crystal & space group & system & theory & O vacancy formation energy E$_{vac}$ at the surface [eV] \\
\hline
Mg$_{3}$(BO$_{3}$)$_{2}$ & Pnnm, No. 58 & - & r²SCAN & 6.55 \\
nickel gallium oxide (NiGaO$_{3}$) & P-1, No. 2 & - & r²SCAN+U & 1.74 \\
Ca$_{2}$BeSi$_{2}$O$_{7}$ & P-42$_{1}$m, No. 113 & - & r²SCAN & 5.34 \\
La2ZnO4 & Cmce & element: O, face: (0 1 0) & r²SCAN & 3.99 \\